C1 V4 (I4$_1$/amd) was studied in r2SCAN, where its formation energy equals -0.25 eV per atom.
CoGe(110) with a Sn(110) overlayer, fit 2 was studied in r2SCAN+rVV10, where its work of separation equals 2.56 J/m², its shortest distance across equals 2.50 Å and its contact potential equals -0.395 eV.
Mo(110) on Li3PO4(010) (lithiophosphate structure) was studied in r2SCAN+rVV10 (remark: this method failed a lab check: a work of adhesion's change between two substrates), where its work of separation equals 0.730 J/m², its work of adhesion (at most twice the metal's surface energy) equals 0.726 J/m² and its contact angle equals 142 degrees.
Cmcm HfSi2(021) on Fm-3m PbS(111), fit 2 was studied in r2SCAN+rVV10 (remark: this method failed a lab check: work of separation), where its work of separation equals 0.442 J/m².
Within r2SCAN+rVV10 with HSE06 band edges, an Ag$_3$PS$_4$(010)/Si(111) junction is found to have a valence offset (film less substrate) of -0.377 eV and a conduction offset (film less substrate) of 0.803 eV.
Within r2SCAN+rVV10 with HSE06 band edges, a PbZrO$_3$(001)/GaSb(100) junction is found to have a valence offset (film less substrate) of -2.52 eV and a conduction offset (film less substrate) of 0.395 eV.
Rb$_2$PtS$_2$(011) with a TiW(110) [bcc (110)] overlayer was studied in r2SCAN+rVV10 (remark: this method failed a lab check: work of separation), where its work of separation equals 1.43 J/m².
Within r2SCAN+rVV10, Ge(111) with a KI(100) overlayer, fit 2 is found to have a work of separation of 0.363 J/m², a shortest distance across of 3.03 Å and an interface dipole of -1.73 eV.